Simulation summary

Within PBE, the (110) Na2LiGaAs2 surface (Cmce) (4.6 Å film) is found to have an ionization energy of 3.83 eV.

Within PBEsol, the (110) surface of Ti3NbN4 (P4/mmm) (10.8 Å film) is found to have a density of states within about 0.2 eV of the Fermi energy of 0.418 states/eV per atom.

Within revPBE, the (110) surface of CoCu2 (I4/mmm) (8.7 Å film) is found to have a magnetization M of 0.56 Bohr magnetons per atom.

Co on the Ru site in marcasite-type RuSb2 (1 in 8) was studied in PBEsol, where its substitution energy E_sub equals 0.33 eV.

Within PET-MAD-S 1.6+D3(BJ) (machine-learned potential), a sheet of BiSbTe3 (P21/m) (1 layer) is found to have an energy of cleavage of 0.33 J/m^2.

Within PBE+D3(BJ), the (010) monoclinic NaOH surface (10.1 Å film) is found to have an ionization energy of 4.17 eV.

Se substituting for P (site 1 of 4) in Cu4SnP10 (R3m) (1 in 20) was studied in PBE+D3 (remark: doubtful: it includes the strain energy of another functional's geometry), where its substitution energy E_sub equals 0.81 eV.

ordered In0.5Al0.5Sb (P-4m2) was studied in LDA, where its a-axis lattice constant equals 4.454 Å and its lattice parameter c equals 6.270 Å.

A neutral vacant W site in WMo2Si6 (C222) (36-atom cell) was studied in r2SCAN, where its average outward displacement of the defect's nearest neighbors equals -0.074 Å and its largest displacement magnitude among host-lattice atoms equals 0.122 Å.

Within r2SCAN, the (010) monoclinic KO3Cl surface (11.2 Å film) is found to have an electron affinity (EA) of 1.27 eV.

ordered CdS0.5Se0.5 (P3m1) was studied in PET-OMAD-S+D3(BJ) (machine-learned potential), where its formation energy per atom equals -0.57 eV per atom.

Within PBEsol, CaCu5-type LaNi5 is found to have a formation energy per atom of -0.25 eV per atom. When it is measured, the formation enthalpy is -161.4 kJ/mol (298 K, Al solution calorimetry).

The (001) surface of ZrS2 (P21/c) (6.2 Å film) was studied in PBEsol, where its nearest-neighbor distance averaged over all atoms equals 2.424 Å, its vertical distance between the film's topmost and bottommost nuclei equals 5.577 Å and its shortest interatomic distance equals 2.290 Å.

Within PET-MAD-S 1.6+D3(BJ) (machine-learned potential), Mg4S2TeSe (Pm) is found to have an elastic-constant Debye temperature TD of 274.9 K.

Within r2SCAN, a two-dimensional structure of CrPtSe4 is found to have a work function of 5.96 eV.

Within PBEsol, neutral interstitial C in La2Al3Si (P-6m2) (24-atom cell) is found to have a largest displacement magnitude among host-lattice atoms of 0.173 Å.

Al on the Sn site (site 1 of 2) in Sn2WMoS8 (Pmm2) (1 in 4) was studied in r2SCAN+SOC, where its density of states within about 0.4 eV of the Fermi energy equals 0.338 states/eV per atom.

Sc3TiN4 (Pm-3m) was studied in WC, where its density of states within about 0.4 eV of the Fermi energy equals 0.162 states/eV per atom.

Within LDA, the (010) Hf2V2CN3 surface (C2/m) (4.6 Å film) (remark: doubtful: it includes the strain energy of another functional's geometry) is found to have a γ_surf of 3.25 J/m^2.

A two-dimensional structure of CdTeMoO6 (P-421m) (1 layer) was studied in PBE0@PBE, where its ionization energy equals 9.32 eV.

Within PBEsol, SnGe2Si3N8 (Pm) (remark: doubtful) is found to have a formation energy per atom of -0.54 eV per atom.

F on the O site (next to 1 Al) in In2ScAlO6 (P-6m2) (1 in 18) was studied in PBEsol, where its a-axis lattice constant equals 3.378 Å, its lattice parameter c equals 12.23 Å, its average distance from the dopant site to its nearest neighbor equals 1.907 Å and its relative change in volume per atom equals 1.713 %.

the (10-10) dhcp K surface (4.1 Å film) was studied in PET-OMAD-S (machine-learned potential), where its γ_surf equals 0.10 J/m^2. As measured, K (bcc, Im-3m) has a mean surface energy of 0.149 J/m².

A two-dimensional structure of ordered Sn0.25Ge0.75O was studied in r2SCAN (remark: doubtful: the cell and its end members may not have kept one structure), where its alloy formation energy referenced to the corresponding SnO and GeO sheets equals -0.338 meV atom⁻¹.